DFT results

## ordered Pd2Ge0.5Si0.5 (P-6m2), at 3 GPa
PET-MAD-S 1.6 (machine-learned potential) results
mean atomic volume: 14.2 A^3/atom

## SnCdO2 (P4mm)
DFT-PBEsol results
hole eff. mass (directional harmonic avg.): 0.687 m₀

## Sb2Te3 (R-3m)
PBE+D3(BJ) results
length of lattice vector a: 4.271 Å
c-axis length: 29.86 Å
density: 6.614 g/cm3
mean NN distance: 3.034 Å
observed: a = 4.25, c = 30.4 Å (tetradymite type, hexagonal axes), density 6.5 g/cm³ (300 K)

## Ge3Sn3N8 (P-6)
PET-OMat-S (machine-learned potential) results
isotropic shear modulus μ (Hill approximation): 50.98 GPa
Hill Young's modulus E_H: 129.5 GPa
second-order elastic constant C11: 151.4 GPa
second-order elastic constant C12: 68.46 GPa
second-order elastic constant C13: 37.37 GPa
second-order elastic constant C33: 268.0 GPa